formula; space group; system; method; remark; result
α-quartz silicon(IV) oxide; -; Sn_Si-H_i, charge 0, spin 1/2, about C1 symmetry, nucleus: O with 1 Si at 1.59 Å and 1 Sn at 1.94 Å, 1.94 Å from the atom with the most spin; HSE; -; "¹⁷O Fermi contact term -95.0 MHz; ¹⁷O axial hyperfine parameter b with A∥ = a + 2b -18.3 MHz; ¹⁷O nuclear quadrupole coupling e²Qq/h -5.23 MHz; EFG asymmetry parameter η 0.45; N↑ − N↓ in the atom's Voronoi cell 0.111 electrons; s contribution to the site's PAW-sphere spin magnetisation 0.011 electrons"
α-Al2O3; R-3c; Mg on Al's site, charge +1, spin 1, about C1 symmetry, nucleus: O with 3 Al at 1.86 to 2.04 Å, 6.18 Å from the atom with the most spin; HSE; -; "¹⁷O Fermi contact term -22.6 MHz; ¹⁷O axial hyperfine parameter b with A∥ = a + 2b -52.4 MHz; ¹⁷O nuclear quadrupole coupling e²Qq/h -11.5 MHz; EFG asymmetry parameter η 0.24; N↑ − N↓ in the atom's Voronoi cell 0.659 electrons; s contribution to the site's PAW-sphere spin magnetisation 0.010 electrons"
monoclinic HfO2; P21/c; F on O's site next to interstitial N, charge +1, spin 1/2, on the O site with 3 Hf at a mean 2.08 Å, about C1 symmetry, nucleus: O with 3 Hf at 2.04 to 2.14 Å, 2.5 Å from the atom with the most spin; r2SCAN on HSE06 geometries; "this charge is never the stable one; in a test radical the isotropic part was over 25% off the all-electron value"; "¹⁷O Fermi contact term -17.8 MHz; ¹⁷O axial hyperfine parameter b with A∥ = a + 2b -10.0 MHz"